compound & system & functional & shortest bond from adsorbate F to surface W [Å] & shortest hydrogen bond (F-H···O, from the adsorbate's H to the acceptor) [Å] & largest change in F-H bond length on adsorption [Å] \\
\hline
HF on θ = 0.5 ML O (threefold hollows, 2×1) on W(110) & molecularly adsorbed at 0.88 per nm² & r2SCAN+rVV10 & 2.41 & 1.57 & 0.052 \\